First-principles data

iron (Im-3m), (123)[11-1] shear loading, all other σ_ij = 0 by DFT-PBEsol → length of the most stretched Fe–Fe bond at 0% shear strain 2.788 Å, length of the most stretched Fe–Fe bond at 1.4% shear strain 2.802 Å, length of the most stretched Fe–Fe bond at 3.5% shear strain 2.825 Å, length of the most stretched Fe–Fe bond at 7% shear strain 2.866 Å, length of the most stretched Fe–Fe bond at 10.5% shear strain 2.909 Å, length of the most stretched Fe–Fe bond at 14% shear strain 2.960 Å